compound	method	Ta-Cl distance (reacting bond in the first reactant) [Å]	Ta-Cl Mayer bond order (reacting bond in the first reactant)	Hirshfeld charge on the Ta in the first reactant [e]	B-H distance (reacting bond in the second reactant) [Å]	B-H Mayer bond order (reacting bond in the second reactant)	Hirshfeld charge on the B in the second reactant [e]
metathesis reaction TaHCl4 + BH3 → TaH2Cl3 + BH2Cl in the gas phase	ωB97X-D3(BJ)	2.27	1.20	0.58	1.20	0.98	0.18